* CaHfAg2Sn4 (P4/mmm): PET-OMat-S (machine-learned potential) lowest ω_opt(Γ) (< 0 if imaginary) 47.32 cm⁻¹